ThUPdPt5 [P4/mmm] was studied in GGA-PBEsol, where its mean linear thermal expansion at 300 K in the full quasi-harmonic approximation by PBEsol equals 10.1 10⁻⁶/K and its share of the other modes' expansion at 300 K that stiffening modes cancel, by PBEsol equals 0.0 %.
MgB2C2 [Pnnm] was studied in GGA-PBEsol, where its mean linear thermal expansion at 300 K in the full quasi-harmonic approximation by PBEsol equals 7.8 10⁻⁶/K and its share of the other modes' expansion at 300 K that stiffening modes cancel, by PBEsol equals 0.0 %.
Within PBEsol, fully quasi-harmonic, KCu<sub>6</sub>As<sub>3</sub> [Cm] is found to have a mean linear thermal expansion at 300 K in the full quasi-harmonic approximation by PBEsol of 25.1 10⁻⁶/K.
Experimentally, LaTaO4 (layered perovskite) has a linear thermal expansion coefficient of 5.33 10⁻⁶/K (dilatometry). LaTaO<sub>4</sub> [Cmc2<sub>1</sub>] was studied in PBEsol, fully quasi-harmonic, where its mean linear thermal expansion at 300 K in the full quasi-harmonic approximation by PBEsol equals 4.1 10⁻⁶/K.
La<sub>2</sub>Pt<sub>3</sub>Ge<sub>5</sub> [Ibam] was studied in GGA-PBEsol, where its mean linear thermal expansion at 300 K in the full quasi-harmonic approximation by PBEsol equals 13.5 10⁻⁶/K and its share of the positive part of the expansion at 300 K that modes with a negative Grüneisen parameter cancel, by PBEsol equals 0.0 %.
Within PBEsol, fully quasi-harmonic, Ag<sub>3</sub>F<sub>2</sub> [C2/m] is found to have a mean linear thermal expansion at 300 K in the full quasi-harmonic approximation by PBEsol of 18.0 10⁻⁶/K.
LiSc2CoSi2 [P-62m] was studied in PBEsol, fully quasi-harmonic, where its mean linear thermal expansion at 300 K in the full quasi-harmonic approximation by PBEsol equals 11.7 10⁻⁶/K.
Al<sub>4</sub>CO<sub>4</sub> [Cc] was studied in PBEsol, fully quasi-harmonic, where its mean linear thermal expansion at 300 K in the full quasi-harmonic approximation by PBEsol equals 2.5 10⁻⁶/K.
As measured, ScBO3 (R-3c) has a linear thermal expansion coefficient of 1.24 10⁻⁶/K (calcite type, in the basal plane, 298 K). Within PBEsol, fully quasi-harmonic, calcite-type ScBO<sub>3</sub> is found to have a mean linear thermal expansion at 300 K in the full quasi-harmonic approximation by PBEsol of 5.3 10⁻⁶/K.
LuCo3B2 [P6/mmm] was studied in GGA-PBEsol, where its mean linear thermal expansion at 300 K in the full quasi-harmonic approximation by PBEsol equals 7.8 10⁻⁶/K and its share of the positive part of the expansion at 300 K that modes with a negative Grüneisen parameter cancel, by PBEsol equals 1 %.
Within GGA-PBEsol, MgSnP2 [I-42d] is found to have a mean linear thermal expansion at 300 K in the full quasi-harmonic approximation by PBEsol of 4.1 10⁻⁶/K and a share of the other modes' expansion at 300 K that stiffening modes cancel, by PBEsol of 40 %.
ordered K<sub>0.5</sub>Li<sub>0.5</sub>MgH<sub>3</sub> [P-31m] was studied in PBEsol, fully quasi-harmonic, where its mean linear thermal expansion at 300 K in the full quasi-harmonic approximation by PBEsol equals 23.1 10⁻⁶/K.
Sc2S3-type Lu<sub>2</sub>Se<sub>3</sub> was studied in GGA-PBEsol, where its mean linear thermal expansion at 300 K in the full quasi-harmonic approximation by PBEsol equals 11.3 10⁻⁶/K and its share of the other modes' expansion at 300 K that stiffening modes cancel, by PBEsol equals 0.0 %.
cubic K2LiAlF6 [Fm-3m] was studied in PBEsol, fully quasi-harmonic, where its mean linear thermal expansion at 300 K in the full quasi-harmonic approximation by PBEsol equals 52.0 10⁻⁶/K.
CuPN2 [I-42d] was studied in GGA-PBEsol, where its mean linear thermal expansion at 300 K in the full quasi-harmonic approximation by PBEsol equals 7.2 10⁻⁶/K and its share of the other modes' expansion at 300 K that stiffening modes cancel, by PBEsol equals 0.0 %.
Within GGA-PBEsol, Rb<sub>2</sub>NiBr<sub>6</sub> [Fm-3m] is found to have a mean linear thermal expansion at 300 K in the full quasi-harmonic approximation by PBEsol of 109.9 10⁻⁶/K and a share of the positive part of the expansion at 300 K that modes with a negative Grüneisen parameter cancel, by PBEsol of 0.0 %.
Sc<sub>2</sub>Ti<sub>2</sub>B<sub>5</sub>C [P-3m1] was studied in GGA-PBEsol, where its mean linear thermal expansion at 300 K in the full quasi-harmonic approximation by PBEsol equals 5.3 10⁻⁶/K and its share of the other modes' expansion at 300 K that stiffening modes cancel, by PBEsol equals 0.0 %.